Calculated properties

1. amorphous InGaZnO4 of low density (4.75 g/cm³), Ga atom (bonded to 4 O at 1.82 to 1.89 Å), defect-free, quenched sample 8: r2SCAN with semicore states (remark: such values missed their lab check; a learned potential made the glass) quadrupole coupling C_Q of ⁷¹Ga -21.9 MHz